Formula	Case	Functional	Remark	0/-2 trap level above the valence band edge of amorphous Al2O3 [eV]
O interstitial near the amorphous Al2O3/amorphous SiO2 interface	d = 2.7 Å from interface 1 into a-Al2O3, first shell: 1 Al / 1 Si (charge 0), 3 Al (charge -2)	HISS	one site in one model; includes a wider rearrangement of the stack; the defect moves or rebonds away from this site; not converged with the cell's size; the same calculation in HSE06 missed its lab check	1.85